Relaxed structures from a DFT study of the reaction O-Mn(iPr-amd)* + H2O → O-Mn(OH)* + HiPr-amd (co-reactant's ligand exchange; following O-H* + Mn(iPr-amd)2 → O-Mn(iPr-amd)* + HiPr-amd; the grafted Mn is bonded to one O and one OH of the surface; iPr-amd = N,N'-diisopropylacetamidinato) on α-cristobalite SiO2(101) with 4.9 single silanols per nm²

They can include metastable forms and reference structures, such as a clean host or a free molecule. Learned potentials proposed many of the starting structures, and made any amorphous part.

A slab (C8H34MnN2O65Si32, net moment 5 μB), relaxed in r2SCAN+rVV10 with the first 40 atoms held:
142
Lattice="12.8567 0 0 -2.0524 12.6918 0 0 0 27.5" pbc="T T F"
H 7.08 2.814 6
H 3.353 5.987 6
H -0.375 9.16 6
H 8.755 12.333 6
H 1.73 0.184 6.474
H 10.859 3.357 6.474
H 7.132 6.53 6.474
H 3.405 9.703 6.474
O 5.86 1.102 7.332
O 2.133 4.275 7.332
O 11.262 7.448 7.332
O 7.535 10.621 7.332
Si 6.589 2.542 7.355
Si 2.862 5.715 7.355
Si -0.866 8.888 7.355
Si 8.264 12.061 7.355
Si 2.254 0.294 7.843
O 9.266 0.518 7.774
Si 11.383 3.467 7.843
O 5.539 3.691 7.774
Si 7.656 6.64 7.843
O 1.812 6.864 7.774
Si 3.929 9.813 7.843
O 10.942 10.037 7.774
O 0 2.816 7.898
O 9.129 5.989 7.898
O 5.402 9.162 7.898
O 1.675 12.335 7.898
Si 5.232 0.017 8.345
O 2.383 1.84 8.29
Si 1.505 3.19 8.345
O 11.512 5.013 8.29
Si 10.634 6.363 8.345
O 7.785 8.186 8.29
Si 6.907 9.536 8.345
O 4.058 11.358 8.29
O 7.806 2.577 8.414
O 4.078 5.75 8.414
O 0.351 8.923 8.414
O 9.48 12.096 8.414
Si 5.381 4.899 8.848
Si 9.098 1.718 8.856
O 10.409 2.666 8.866
O 6.684 5.849 8.862
Si 1.649 8.066 8.855
O 2.953 9.018 8.864
Si 10.776 11.237 8.851
O -0.775 12.191 8.867
O 5.235 0.635 9.841
O 10.667 6.996 9.826
O 6.994 10.171 9.813
O 1.557 3.778 9.851
O 10.557 10.66 10.345
O 8.836 1.177 10.353
O 5.191 4.371 10.358
O 1.442 7.508 10.359
O 5.473 8.527 11.196
Si 6.288 9.929 11.233
Si 4.623 0.387 11.313
O 0.065 2.15 11.286
Si 0.906 3.537 11.305
O 9.268 5.289 11.258
Si 10.026 6.723 11.274
O 1.751 11.676 11.296
O 5.292 11.159 11.495
O -0.085 4.772 11.619
O 8.985 7.905 11.622
O 3.637 1.604 11.709
Si 9.345 1.304 11.884
Si 5.688 4.591 11.881
Si 1.951 7.685 11.887
Si 11.037 10.829 11.878
O 10.826 0.67 11.97
O 7.15 3.945 12.092
O 3.432 7.077 12.065
O -0.339 10.223 12.073
Si 12.337 1.073 12.343
O 9.483 2.855 12.346
O 5.819 6.147 12.316
O 2.051 9.246 12.308
O -1.729 12.387 12.31
O 5.79 0.355 12.428
Si 8.703 4.266 12.387
O 11.2 6.745 12.385
Si 4.959 7.517 12.36
O 7.43 9.902 12.378
Si 1.194 10.611 12.381
O 2.029 3.488 12.469
Si 3.426 2.753 12.838
O 4.626 3.831 12.82
Si -0.337 5.888 12.767
Si 8.739 9.036 12.759
O 10.025 10.015 12.842
Si 5.055 12.135 12.776
O 8.358 0.489 12.863
O 0.937 6.879 12.858
O 5.2 8.214 13.811
O 12.482 1.627 13.868
O 9 4.91 13.86
H 5.006 9.163 13.914
O 1.376 11.237 13.882
H 8.703 5.814 14.023
H 12.439 2.571 14.053
O 4.776 11.266 14.078
O -0.597 5.133 14.186
O 8.481 8.287 14.183
O 3.28 2.137 14.329
H 6.662 2.235 14.339
H 0.605 11.772 14.306
H 11.333 5.116 14.453
H 7.56 8.317 14.47
H 0.844 0.179 14.734
H 2.183 0.9 14.834
H 4.032 1.802 14.894
O 1.749 0.043 15.042
H 5.629 3.478 15.06
Mn 3.153 11.718 15.066
C 6.473 2.814 15.248
H 7.353 3.431 15.437
H 7.825 0.536 15.942
N 5.126 0.941 16.091
C 6.205 1.889 16.419
H 1.743 9.123 16.549
H -0.302 10.611 16.712
C 7.474 1.122 16.796
N 2.208 11.722 16.897
C 4.556 0.289 17.139
H 8.272 1.806 17.092
H 5.91 2.508 17.278
H 7.291 0.432 17.625
C 2.004 9.418 17.569
H 3.087 9.341 17.68
C 0.009 10.934 17.707
C 1.527 10.84 17.836
H -0.344 11.956 17.841
H 4.172 2.025 18.338
H 1.534 8.713 18.255
H -0.473 10.293 18.448
C 4.311 0.953 18.465
H 3.426 0.539 18.945
H 1.813 11.108 18.862
H 5.157 0.801 19.142

A slab (C8H34MnN2O65Si32, net moment 5 μB), relaxed in r2SCAN+rVV10 with the first 40 atoms held:
142
Lattice="12.8567 0 0 -2.0524 12.6918 0 0 0 27.5" pbc="T T F"
H 7.08 2.814 6
H 3.353 5.987 6
H -0.375 9.16 6
H 8.755 12.333 6
H 1.73 0.184 6.474
H 10.859 3.357 6.474
H 7.132 6.53 6.474
H 3.405 9.703 6.474
O 5.86 1.102 7.332
O 2.133 4.275 7.332
O 11.262 7.448 7.332
O 7.535 10.621 7.332
Si 6.589 2.542 7.355
Si 2.862 5.715 7.355
Si -0.866 8.888 7.355
Si 8.264 12.061 7.355
Si 2.254 0.294 7.843
O 9.266 0.518 7.774
Si 11.383 3.467 7.843
O 5.539 3.691 7.774
Si 7.656 6.64 7.843
O 1.812 6.864 7.774
Si 3.929 9.813 7.843
O 10.942 10.037 7.774
O 0 2.816 7.898
O 9.129 5.989 7.898
O 5.402 9.162 7.898
O 1.675 12.335 7.898
Si 5.232 0.017 8.345
O 2.383 1.84 8.29
Si 1.505 3.19 8.345
O 11.512 5.013 8.29
Si 10.634 6.363 8.345
O 7.785 8.186 8.29
Si 6.907 9.536 8.345
O 4.058 11.358 8.29
O 7.806 2.577 8.414
O 4.078 5.75 8.414
O 0.351 8.923 8.414
O 9.48 12.096 8.414
Si 1.641 8.064 8.845
Si 9.104 1.717 8.862
O 10.407 2.673 8.864
Si 5.377 4.896 8.862
O 6.683 5.846 8.863
O 2.954 9.008 8.868
Si 10.783 11.24 8.852
O -0.775 12.198 8.863
O 5.256 0.647 9.827
O 1.538 3.837 9.819
O 10.646 6.994 9.83
O 6.976 10.145 9.834
O 1.338 7.492 10.323
O 8.914 1.155 10.368
O 5.185 4.393 10.39
O 10.622 10.67 10.355
O 0.061 2.143 11.175
Si 0.85 3.558 11.243
O 5.476 8.49 11.221
O 1.771 11.641 11.237
Si 4.61 0.37 11.276
O 9.219 5.301 11.252
Si 9.992 6.725 11.274
Si 6.276 9.905 11.262
O 5.261 11.121 11.534
O 3.585 1.576 11.616
O -0.178 4.753 11.587
O 8.967 7.922 11.633
Si 1.877 7.649 11.834
Si 9.353 1.326 11.922
Si 5.618 4.576 11.945
O 3.351 7.002 11.895
Si 11.083 10.887 11.894
O 10.852 0.772 12.163
O 7.099 3.997 12.19
O -0.306 10.283 12.183
O 9.423 2.888 12.34
Si 4.827 7.488 12.319
O 2.044 9.201 12.258
O -1.68 12.452 12.278
O 5.764 0.368 12.4
Si 12.405 1.144 12.353
O 2 3.554 12.379
Si 8.659 4.305 12.413
O 5.685 6.127 12.427
O 11.156 6.749 12.396
O 7.412 9.883 12.423
Si 1.259 10.612 12.389
Si 3.329 2.706 12.746
Si -0.395 5.863 12.748
O 4.578 3.726 12.848
O 0.883 6.852 12.832
Si 8.772 9.071 12.757
O 10.01 10.104 12.813
Si 5.011 12.149 12.781
O 8.34 0.48 12.855
H 4.581 9.22 13.724
O -0.174 1.896 13.779
O 4.805 8.27 13.758
O 1.551 11.276 13.847
O 8.91 5.031 13.856
H 0.744 1.852 14.089
H 2.485 11.274 14.119
O 4.716 11.295 14.092
O 2.964 1.989 14.166
H -0.441 4.199 14.239
H 9.813 4.974 14.198
O -0.736 5.115 14.153
O 8.606 8.373 14.227
H 3.346 1.12 14.332
H 8.688 7.411 14.254
H 8.708 12.112 14.721
H 9.714 1.718 15.134
H 5.863 8.586 15.168
H 7.313 8.983 15.426
H 10.181 12.612 15.56
C 9.191 12.177 15.702
O 6.411 9.13 15.768
Mn 5.714 11.164 15.797
H 11.189 2.24 15.962
C 10.222 1.753 16.101
H 9.307 11.165 16.095
C 10.392 0.332 16.64
H 9.616 2.36 16.777
N 7.062 12.364 16.79
H 4.62 0.088 17.128
H 2.583 11.012 17.217
H 10.912 0.385 17.609
N 5.049 11.924 17.623
C 2.643 11.93 17.809
C 6.197 12.581 17.78
H 1.788 11.951 18.488
C 3.961 11.97 18.575
H 7.891 1.681 18.891
C 8.52 0.791 18.951
H 9.559 1.111 18.979
H 4.007 9.857 19.016
H 6.044 0.217 19.145
C 4.05 10.804 19.56
H 8.281 0.287 19.888
H 4.992 10.828 20.112
H 3.227 10.827 20.278

A slab (C8H34MnN2O65Si32, net moment 5 μB), relaxed in r2SCAN+rVV10 with the first 40 atoms held:
142
Lattice="12.8567 0 0 -2.0524 12.6918 0 0 0 27.5" pbc="T T F"
H 7.08 2.814 6
H 3.353 5.987 6
H -0.375 9.16 6
H 8.755 12.333 6
H 1.73 0.184 6.474
H 10.859 3.357 6.474
H 7.132 6.53 6.474
H 3.405 9.703 6.474
O 5.86 1.102 7.332
O 2.133 4.275 7.332
O 11.262 7.448 7.332
O 7.535 10.621 7.332
Si 6.589 2.542 7.355
Si 2.862 5.715 7.355
Si -0.866 8.888 7.355
Si 8.264 12.061 7.355
Si 2.254 0.294 7.843
O 9.266 0.518 7.774
Si 11.383 3.467 7.843
O 5.539 3.691 7.774
Si 7.656 6.64 7.843
O 1.812 6.864 7.774
Si 3.929 9.813 7.843
O 10.942 10.037 7.774
O 0 2.816 7.898
O 9.129 5.989 7.898
O 5.402 9.162 7.898
O 1.675 12.335 7.898
Si 5.232 0.017 8.345
O 2.383 1.84 8.29
Si 1.505 3.19 8.345
O 11.512 5.013 8.29
Si 10.634 6.363 8.345
O 7.785 8.186 8.29
Si 6.907 9.536 8.345
O 4.058 11.358 8.29
O 7.806 2.577 8.414
O 4.078 5.75 8.414
O 0.351 8.923 8.414
O 9.48 12.096 8.414
Si 1.647 8.066 8.846
Si 9.103 1.717 8.864
O 10.407 2.673 8.862
Si 5.377 4.892 8.852
O 6.679 5.849 8.866
O 2.956 9.012 8.867
Si 10.784 11.241 8.853
O -0.775 12.199 8.863
O 5.252 0.692 9.801
O 1.531 3.834 9.823
O 10.662 7.001 9.825
O 6.922 10.126 9.847
O 1.403 7.496 10.336
O 8.912 1.169 10.374
O 5.176 4.328 10.354
O 10.632 10.675 10.361
Si 4.606 0.43 11.25
O 0.04 2.179 11.216
O 9.176 5.345 11.224
O 1.811 11.676 11.215
Si 0.844 3.583 11.254
Si 9.98 6.752 11.258
Si 6.267 9.978 11.315
O 5.441 8.58 11.396
O 3.541 1.606 11.577
O -0.171 4.795 11.584
O 8.972 7.971 11.59
O 5.299 11.226 11.585
Si 9.356 1.367 11.925
Si 5.629 4.525 11.895
Si 1.895 7.691 11.861
Si -1.75 10.91 11.894
O 3.357 7.028 12.039
O 7.108 3.94 12.145
O 10.84 0.773 12.164
O -0.272 10.335 12.182
O 9.483 2.942 12.298
O 5.728 6.091 12.299
O 2.057 9.245 12.262
O -1.682 12.476 12.271
O 5.769 0.507 12.351
Si 12.385 1.156 12.373
O 1.992 3.585 12.396
Si 8.653 4.32 12.375
O 11.125 6.756 12.401
Si 4.872 7.454 12.392
O 7.458 9.959 12.419
Si 1.294 10.669 12.382
Si 3.316 2.716 12.735
Si -0.402 5.9 12.745
Si 8.794 9.106 12.728
O 4.578 3.728 12.831
O 0.855 6.914 12.827
O 10.055 10.106 12.825
Si 4.986 12.275 12.81
O 8.322 0.597 12.89
O -0.225 1.869 13.824
O 8.862 5.06 13.821
O 1.599 11.365 13.822
O 4.996 8.073 13.91
H 2.549 11.422 14.051
O 4.579 11.512 14.128
H 0.685 1.818 14.152
O 2.977 1.984 14.15
H -0.432 4.235 14.238
H 9.757 5.009 14.183
O -0.711 5.156 14.162
H 8.634 7.394 14.168
O 8.61 8.361 14.178
H 3.354 1.108 14.295
H 4.705 7.486 14.62
H 2.811 6.822 14.775
H 1.164 8.723 14.896
H 7.44 8.982 15.279
Mn 4.742 10.003 15.367
C 2.717 6.644 15.85
H 0.188 7.675 15.936
C 0.972 8.438 15.931
O 6.726 9.307 15.869
H 1.983 5.845 15.964
H 3.671 6.29 16.252
N 3.312 8.917 16.535
H 0.603 9.323 16.451
C 2.26 7.912 16.566
H 7.127 9.761 16.614
H 5.918 0.506 16.702
H 6.315 12.476 16.965
N 4.44 10.663 17.359
C 3.455 9.79 17.537
H 2.045 7.63 17.605
C 5.755 0.272 17.758
H 2.661 12.66 17.879
C 6.102 12.275 18.019
C 4.65 11.837 18.177
H 5.922 1.177 18.346
H 6.781 11.494 18.371
H 1.526 9.755 18.492
H 8.361 0.491 18.587
C 2.582 9.758 18.764
H 4.485 11.616 19.242
H 2.77 8.845 19.333
H 2.768 10.608 19.414

A slab (C8H34MnN2O65Si32, net moment 5 μB), relaxed in r2SCAN+rVV10 with the first 40 atoms held:
142
Lattice="12.8567 0 0 -2.0524 12.6918 0 0 0 27.5" pbc="T T F"
H 7.08 2.814 6
H 3.353 5.987 6
H -0.375 9.16 6
H 8.755 12.333 6
H 1.73 0.184 6.474
H 10.859 3.357 6.474
H 7.132 6.53 6.474
H 3.405 9.703 6.474
O 5.86 1.102 7.332
O 2.133 4.275 7.332
O 11.262 7.448 7.332
O 7.535 10.621 7.332
Si 6.589 2.542 7.355
Si 2.862 5.715 7.355
Si -0.866 8.888 7.355
Si 8.264 12.061 7.355
Si 2.254 0.294 7.843
O 9.266 0.518 7.774
Si 11.383 3.467 7.843
O 5.539 3.691 7.774
Si 7.656 6.64 7.843
O 1.812 6.864 7.774
Si 3.929 9.813 7.843
O 10.942 10.037 7.774
O 0 2.816 7.898
O 9.129 5.989 7.898
O 5.402 9.162 7.898
O 1.675 12.335 7.898
Si 5.232 0.017 8.345
O 2.383 1.84 8.29
Si 1.505 3.19 8.345
O 11.512 5.013 8.29
Si 10.634 6.363 8.345
O 7.785 8.186 8.29
Si 6.907 9.536 8.345
O 4.058 11.358 8.29
O 7.806 2.577 8.414
O 4.078 5.75 8.414
O 0.351 8.923 8.414
O 9.48 12.096 8.414
Si 5.382 4.898 8.848
Si 10.776 11.239 8.845
Si 9.1 1.715 8.855
O 10.407 2.668 8.865
O 6.683 5.851 8.863
Si 1.649 8.066 8.852
O 2.952 9.019 8.865
O -0.774 12.19 8.866
O 5.253 0.646 9.836
O 1.549 3.782 9.85
O 10.641 6.996 9.831
O 6.982 10.172 9.816
O 8.862 1.132 10.34
O 10.554 10.65 10.33
O 5.206 4.355 10.356
O 1.435 7.51 10.356
O 5.481 8.526 11.211
Si 6.3 9.926 11.248
Si 4.633 0.388 11.299
O 0.041 2.159 11.275
Si 0.889 3.536 11.3
O 9.288 5.298 11.298
Si 10.022 6.743 11.299
O 1.769 11.671 11.26
O 5.29 11.145 11.53
O -0.087 4.776 11.631
O 3.629 1.593 11.689
O 8.989 7.925 11.673
Si 11.059 10.845 11.849
Si 9.376 1.287 11.868
Si 5.707 4.58 11.878
Si 1.958 7.683 11.878
O 10.852 0.643 12
O 3.433 7.063 12.041
O -0.324 10.203 12.024
O 7.162 3.932 12.111
O -1.649 12.407 12.239
Si 12.368 1.064 12.348
O 9.513 2.846 12.269
O 5.816 6.134 12.303
O 2.075 9.249 12.297
Si 1.201 10.599 12.327
O 5.783 0.358 12.431
Si 8.719 4.247 12.4
O 11.22 6.777 12.387
Si 4.958 7.502 12.355
O 7.439 9.905 12.39
O 2.027 3.489 12.455
Si 3.424 2.756 12.799
O 4.635 3.813 12.811
Si -0.334 5.904 12.766
Si 8.773 9.08 12.798
O 10.043 10.081 12.835
Si 5.063 12.151 12.787
O 8.365 0.503 12.856
O 0.94 6.899 12.859
O 12.522 1.706 13.834
O 5.166 8.168 13.822
O 1.361 11.252 13.833
O 8.883 4.866 13.891
H 5.04 9.124 13.934
O 4.766 11.33 14.119
H 9.777 5.084 14.183
O -0.672 5.189 14.19
H 0.592 11.76 14.219
O 3.276 2.121 14.297
H -0.348 4.29 14.314
O 8.626 8.47 14.287
H 6.552 2.374 14.365
H 0.13 1.137 14.469
H 7.809 7.999 14.474
H 2.211 0.95 14.795
H 4.054 1.847 14.841
O 1.674 0.155 15.048
Mn 3.12 11.779 15.038
H 5.506 3.542 15.187
C 6.39 2.914 15.302
H 7.248 3.568 15.456
H 7.857 0.661 15.803
H -0.11 12.646 15.954
N 5.166 0.971 16.152
H 1.22 9.334 16.281
C 6.235 1.937 16.451
C 7.55 1.198 16.704
N 2.068 11.798 16.835
H 8.343 1.9 16.968
H -0.584 10.934 17.017
C 4.612 0.294 17.173
H 2.738 9.239 17.187
C 1.672 9.457 17.269
H 5.977 2.51 17.352
H 7.454 0.469 17.513
C 1.446 10.876 17.777
H 1.222 8.726 17.942
C -0.048 11.151 17.946
H -0.237 12.19 18.23
C 4.595 0.827 18.579
H 4.359 1.891 18.577
H -0.477 10.512 18.72
H 1.928 10.965 18.759
H 5.578 0.714 19.042
H 3.869 0.306 19.198

A slab (C8H32MnN2O64Si32, net moment 5 μB), relaxed in r2SCAN+rVV10 with the first 40 atoms held:
139
Lattice="12.8567 0 0 -2.0524 12.6918 0 0 0 27.5" pbc="T T F"
H 7.08 2.814 6
H 3.353 5.987 6
H -0.375 9.16 6
H 8.755 12.333 6
H 1.73 0.184 6.474
H 10.859 3.357 6.474
H 7.132 6.53 6.474
H 3.405 9.703 6.474
O 5.86 1.102 7.332
O 2.133 4.275 7.332
O 11.262 7.448 7.332
O 7.535 10.621 7.332
Si 6.589 2.542 7.355
Si 2.862 5.715 7.355
Si -0.866 8.888 7.355
Si 8.264 12.061 7.355
Si 2.254 0.294 7.843
O 9.266 0.518 7.774
Si 11.383 3.467 7.843
O 5.539 3.691 7.774
Si 7.656 6.64 7.843
O 1.812 6.864 7.774
Si 3.929 9.813 7.843
O 10.942 10.037 7.774
O 0 2.816 7.898
O 9.129 5.989 7.898
O 5.402 9.162 7.898
O 1.675 12.335 7.898
Si 5.232 0.017 8.345
O 2.383 1.84 8.29
Si 1.505 3.19 8.345
O 11.512 5.013 8.29
Si 10.634 6.363 8.345
O 7.785 8.186 8.29
Si 6.907 9.536 8.345
O 4.058 11.358 8.29
O 7.806 2.577 8.414
O 4.078 5.75 8.414
O 0.351 8.923 8.414
O 9.48 12.096 8.414
Si 1.649 8.064 8.847
Si 10.777 11.241 8.843
Si 9.105 1.715 8.861
O 10.407 2.674 8.863
Si 5.378 4.894 8.855
O 6.682 5.846 8.864
O 2.951 9.019 8.866
O -0.772 12.189 8.866
O 5.263 0.666 9.825
O 1.532 3.826 9.826
O 10.634 6.987 9.835
O 6.964 10.165 9.823
O 1.425 7.487 10.339
O 10.559 10.664 10.335
O 8.934 1.131 10.358
O 5.176 4.353 10.363
O 0.077 2.14 11.224
O 5.501 8.5 11.238
O 1.804 11.657 11.2
Si 4.636 0.397 11.283
Si 0.866 3.556 11.264
O 9.24 5.318 11.313
Si 10.004 6.746 11.301
Si 6.296 9.916 11.264
O -0.146 4.761 11.62
O 5.277 11.122 11.569
O 3.602 1.576 11.664
O 8.991 7.949 11.664
Si 9.394 1.312 11.905
Si 5.662 4.54 11.898
Si 1.949 7.66 11.858
Si 11.067 10.862 11.852
O 3.423 7.046 12.027
O -0.314 10.218 12.029
O 10.884 0.724 12.15
O 7.127 3.903 12.104
O 9.492 2.878 12.288
O 5.778 6.092 12.338
O 2.071 9.23 12.253
Si 1.227 10.597 12.263
O -1.63 12.419 12.254
O 5.783 0.367 12.413
Si 12.43 1.103 12.369
O 2.018 3.543 12.395
Si 8.668 4.262 12.41
O 11.197 6.774 12.394
Si 4.946 7.475 12.368
O 7.448 9.916 12.398
Si 3.357 2.725 12.788
O 4.614 3.742 12.838
Si -0.357 5.894 12.761
O 0.924 6.884 12.837
Si 8.783 9.094 12.8
O 10.056 10.096 12.841
Si 5.054 12.165 12.802
O 8.368 0.503 12.85
O 1.437 11.306 13.744
O -0.168 1.777 13.836
O 5.133 8.139 13.839
O 8.789 4.887 13.902
H 5.027 9.097 13.943
H 0.759 1.811 14.114
O 3.008 2.082 14.232
H 9.671 5.119 14.217
O -0.67 5.192 14.195
O 4.76 11.37 14.151
H -0.399 4.274 14.299
O 8.656 8.476 14.288
H 0.666 11.39 14.318
H 6.052 2.505 14.423
H 7.861 7.969 14.477
H 3.69 1.624 14.784
Mn 3.14 11.711 15.139
H -0.615 10.412 15.283
H 7.255 1.603 15.35
C 6.513 2.404 15.405
H 7.035 3.336 15.627
H -0.987 12.044 15.903
N 4.756 0.878 16.06
C -0.755 11.014 16.189
H 1.249 9.085 16.301
C 5.481 2.084 16.477
H 4.785 2.934 16.554
N 1.592 11.708 16.571
H -1.638 10.599 16.68
C 3.807 0.305 16.826
C 0.476 10.933 17.1
C 0.92 9.486 17.264
H 1.918 0.963 17.571
H 0.1 8.861 17.621
H 6.873 1.047 17.754
C 2.976 1.063 17.821
C 6.174 1.885 17.823
H 3.23 2.119 17.824
H 1.752 9.41 17.965
H 6.74 2.777 18.097
H 0.194 11.323 18.086
H 5.467 1.673 18.626
H 3.109 0.663 18.828

A slab (C8H32MnN2O64Si32, net moment 5 μB), relaxed in r2SCAN+rVV10 with the first 40 atoms held:
139
Lattice="12.8567 0 0 -2.0524 12.6918 0 0 0 27.5" pbc="T T F"
H 7.08 2.814 6
H 3.353 5.987 6
H -0.375 9.16 6
H 8.755 12.333 6
H 1.73 0.184 6.474
H 10.859 3.357 6.474
H 7.132 6.53 6.474
H 3.405 9.703 6.474
O 5.86 1.102 7.332
O 2.133 4.275 7.332
O 11.262 7.448 7.332
O 7.535 10.621 7.332
Si 6.589 2.542 7.355
Si 2.862 5.715 7.355
Si -0.866 8.888 7.355
Si 8.264 12.061 7.355
Si 2.254 0.294 7.843
O 9.266 0.518 7.774
Si 11.383 3.467 7.843
O 5.539 3.691 7.774
Si 7.656 6.64 7.843
O 1.812 6.864 7.774
Si 3.929 9.813 7.843
O 10.942 10.037 7.774
O 0 2.816 7.898
O 9.129 5.989 7.898
O 5.402 9.162 7.898
O 1.675 12.335 7.898
Si 5.232 0.017 8.345
O 2.383 1.84 8.29
Si 1.505 3.19 8.345
O 11.512 5.013 8.29
Si 10.634 6.363 8.345
O 7.785 8.186 8.29
Si 6.907 9.536 8.345
O 4.058 11.358 8.29
O 7.806 2.577 8.414
O 4.078 5.75 8.414
O 0.351 8.923 8.414
O 9.48 12.096 8.414
Si 10.779 11.239 8.846
Si 9.108 1.719 8.852
O 10.407 2.678 8.863
Si 5.377 4.895 8.855
O 6.682 5.846 8.865
Si 1.647 8.064 8.852
O 2.953 9.017 8.864
O -0.775 12.194 8.863
O 1.533 3.85 9.812
O 10.631 6.997 9.831
O 6.966 10.159 9.825
O 5.243 0.625 9.851
O 8.941 1.136 10.348
O 1.427 7.478 10.339
O 10.569 10.661 10.336
O 5.184 4.347 10.365
O 0.082 2.169 11.206
Si 0.851 3.594 11.241
O 5.447 8.546 11.249
Si 4.591 0.378 11.307
O 9.19 5.372 11.305
Si 9.985 6.783 11.293
Si 6.281 9.936 11.26
O 1.728 11.674 11.297
O 5.298 11.184 11.538
O -0.178 4.784 11.586
O 8.985 7.998 11.647
O 3.612 1.613 11.683
Si 9.414 1.363 11.881
Si 5.664 4.563 11.898
Si 1.929 7.677 11.866
Si 11.08 10.871 11.854
O 3.403 7.046 12.048
O 7.121 3.918 12.137
O -0.333 10.199 12.071
O 10.89 0.761 12.151
O 9.515 2.933 12.235
O -1.627 12.442 12.215
Si 12.445 1.123 12.346
O 5.78 6.122 12.305
O 2.052 9.234 12.258
O 2.013 3.61 12.363
Si 8.666 4.297 12.402
O 11.168 6.787 12.398
Si 4.922 7.491 12.368
O 7.411 9.929 12.412
Si 1.197 10.606 12.421
O 5.745 0.349 12.465
Si -0.382 5.904 12.743
O 8.36 0.594 12.832
Si 3.341 2.786 12.765
O 0.901 6.882 12.834
Si 8.769 9.132 12.793
O 10.014 10.157 12.833
Si 5.096 12.209 12.777
O 4.61 3.782 12.853
O -0.146 1.798 13.814
O 5.138 8.128 13.849
O 8.82 4.893 13.905
O 1.385 11.212 13.886
H 5.031 9.082 13.969
H 0.784 1.826 14.087
O 2.934 2.182 14.222
H -0.439 4.239 14.23
H 9.71 5.128 14.192
O -0.701 5.164 14.161
O 4.832 11.456 14.159
O 8.655 8.501 14.28
H 7.871 7.973 14.456
H 3.546 1.63 14.737
Mn 3.021 11.931 14.664
H 10.781 12.071 14.934
H 6.731 1.419 15.039
H 5.549 2.744 15.062
H -1.366 10.458 15.115
H 0.516 11.822 15.307
C 10.991 11.272 15.645
C 6.197 2.125 15.683
H 10.043 10.886 16.019
H 6.95 2.777 16.129
N 4.387 0.534 16.155
N 0.265 12.244 16.215
C 3.234 0.334 16.783
C 5.422 1.393 16.772
C -1.001 11.773 16.79
H 4.824 12.503 16.98
H -0.278 9.817 17.335
H -1.505 12.62 17.263
H 4.946 2.146 17.406
C 6.363 0.538 17.617
C -0.754 10.672 17.817
H 2.792 2.085 17.902
C 2.905 1.013 18.078
H 7.123 1.16 18.093
H 11.156 10.337 18.244
H 3.774 12.683 18.395
H 1.983 0.64 18.511
H -0.108 11.009 18.631
H 3.71 0.883 18.8
